Calculated properties

Q: What does r2SCAN give for Cl at the Σ5 (210)/[001] symmetric tilt GB in body-centred cubic Mo (1 solute atom per 0.89 nm²) (remark: only its sign was checked against measurements)?
A: The Rice-Wang strengthening energy per solute atom (positive = strengthening, negative = embrittling), solute in its most stable site on either fracture surface is -4.12 eV and the change in ideal work of separation per area, solute in its most stable free-surface site on either side is -0.74 J m-2.

Task: estimate the PBEsol result for interstitial H at the coincidence interface of Pnma NiSi(010) with Ta-terminated WC-type TaN(0001) (area per solute 1.42 nm², supercell with 5:19 surface cells, rotation angle 7.4°, in-plane strains in TaN of 3.5% and -3%) (remark: the same calculation in r2SCAN missed its lab check; an idealized interface, with no sites tried inside the TaN; the conductor would break within itself first).
Answer: change in ideal work of separation per segregant atom, Rice-Wang thermodynamic model, segregant on the TaN fracture surface (negative if embrittling) -1.11 eV

Task: estimate the r2SCAN result for O at the Σ3 (111)[1-10] symmetric tilt grain boundary in fcc Cu (one solute atom per 0.66 nm²) (remark: only its sign was checked against measurements).
Answer: Rice-Wang strengthening energy per solute atom (positive = strengthening, negative = embrittling), solute in its most stable site on either fracture surface -1.79 eV and change in ideal work of separation per area, solute in its most stable free-surface site on either side -0.43 J m-2

Task: estimate the r2SCAN result for Si at the coincidence interface of Mo(110) with N-terminated TiN(111) (one solute atom per 0.98 nm², matched at 14:13 surface cells, rotated by 0.8°, TiN strained by 0.2% and -2.7%) (remark: this method missed its lab check; an idealized interface, with no sites tried inside the TiN; the fracture surfaces are metastable).
Answer: ΔW_sep per solute atom (Rice-Wang), solute on the Mo fracture surface, negative for embrittlement -1.35 eV and ΔW_sep per unit area, solute staying with the Mo slab on separation -0.22 J m-2